Q: What does r²SCAN-D4/SMD//B3LYP-D4 give for the aqueous reaction Si(NHSiH3)2F-NHSiH3 + HF + H3PO4 (Si–N cleavage, silicon nitride cluster model) (3 additional explicit water molecules, 1 M preassociated etchant, associative pathway) (remark: this method missed its lab check)?
A: The relative Gibbs energy of intermediate 4 (adduct, 25 °C, separated reactants taken as zero) is -5.8 kJ mol⁻¹ and the G(fifth intermediate, adduct) − G(separated reactants) at 25 °C is -53.2 kJ mol⁻¹.

Q: What does PBE0-D3(BJ)/SMD//B3LYP-D4 give for the aqueous cleavage of the Si-O bond of Si(OH)3-OSn(OH)3 (a cluster model of a silicate of Sn) by H3PO4 (3 further explicit waters, etchant at 1 mol/L, associative path) (remark: this method missed its lab check; includes the metal's uptake of water; the metal may hold too few waters; forms with a further bridge, which can be much lower, were left out)?
A: The relative Gibbs energy of intermediate 4 (adduct, 25 °C, separated reactants taken as zero) is 9.2 kJ mol⁻¹.